First-principles data

* cyclo-C(CH2CH3)CH2CH2CH2CH adsorption structure on NiAl(110) with Al/Ni surface termination: rev-vdW-DF2 longest C-C bond length within the adsorbate 1.54 Å